Computed values

formula  symmetry  system  functional  remark  result
Si(111), with one H on each top Si atom  -  etch step (*Si)GeH(OH)2 + HF(g) + H2O(g) → *SiH + GeHF(OH)2(g) + H2O(g) (HF breaking the last Ge-Si back bond, with H2O as the proton's relay), 1.15 nm² cell  transition-state theory on RPBE//r2SCAN+rVV10  r2SCAN+rVV10 missed its lab check on barriers  log10 of the rate constant of crossing the barrier in s⁻¹ (from the adsorbed state, 25 °C) -19.7; log10 of the rate constant of crossing the barrier in s⁻¹ (from the adsorbed state, 250 °C) -5.7; log10 of the rate constant of crossing the barrier in s⁻¹ (from the adsorbed state, 600 °C) 1.7
Co  Fm-3m  C trapped at a vacancy, ferromagnetic, C next to 5 Co, including the vacancy's formation, C taken from CH4 with release of H2  RPBE  not checked against measurements  solution energy (without zero-point energy) 3.53 eV; solution energy (with zero-point energy) 2.99 eV